First-principles data

- amorphous HfO2 on amorphous InGa3Zn2O8, O atom (bonded to 1 Zn at 2.14 Å, 2 Hf at 2.17 to 2.33 Å and 1 In at 2.25 Å; 0.7 Å into the amorphous InGa3Zn2O8 from the interface) in a stack: PBEsol ΔSCF on HSE06 geometries (remark: atoms' shifts narrowly missed their lab check; one small model of the interface) O 1s binding energy shift relative to the average inside the amorphous InGa3Zn2O8 -0.93 eV, initial-state O 1s CLS (vs. a-InGa3Zn2O8 interior average) -0.67 eV, electronic relaxation contribution to the O 1s BE shift from the average over interior oxygen atoms of the amorphous InGa3Zn2O8 -0.26 eV